Q: What does DFT-PBE give for InAuGd (No. 189) (+1.5% shear strain between [11-20] and [0001])?
A: The total magnetic moment per atom is 2.38 Bohr magnetons per atom.